First-principles data

Within HSE03, intermetallic Nb₃Ru₆Ti₂Al (#71) (remark: doubtful: the average over energy may be far from the value at the Fermi level itself, and can even change the other way) is found to have a density of states within about 0.4 eV of the Fermi level of 0.541 states/eV per atom.
ordered Ba₂.₅Sr₀.₅Ti₂O₇ (#38) was studied in r²SCAN, where its longest distance from Ba to its first shell of neighbours equals 2.864 Å.